4H-SiC (space group P63mc), interstitial C next to interstitial F, 4H polytype, charge -2, Cs symmetry, atom: the defect's F, with 4 Si and 6 C as neighbours by r²SCAN (remark: further local modes may be missing) → highest single-atom vibrational wavenumber with all other atoms frozen 486 cm-1, middle principal Einstein frequency of the atom with the rest of the lattice held fixed 442 cm-1, Einstein-oscillator wavenumber ν̃_E for one atom vibrating along its axis of smallest force constant in an otherwise rigid lattice 377 cm-1
2H-AlN, Ca_Al-Hᵢ associate, charge 0, Cs symmetry, atom: the defect's H, with 1 N as neighbours by r²SCAN → highest single-atom vibrational wavenumber with all other atoms frozen 3270 cm-1, middle principal Einstein frequency of the atom with the rest of the lattice held fixed 1016 cm-1, Einstein-oscillator wavenumber ν̃_E for one atom vibrating along its axis of smallest force constant in an otherwise rigid lattice 957 cm-1
zinc-blende InP (space group F-43m), O on P's site next to interstitial H, charge +2, Cs symmetry, atom: the defect's H, with 1 O as neighbours by r²SCAN (remark: the structure may be metastable in r2SCAN) → highest single-atom vibrational wavenumber with all other atoms frozen 3508 cm-1, middle principal Einstein frequency of the atom with the rest of the lattice held fixed 907 cm-1, Einstein-oscillator wavenumber ν̃_E for one atom vibrating along its axis of smallest force constant in an otherwise rigid lattice 599 cm-1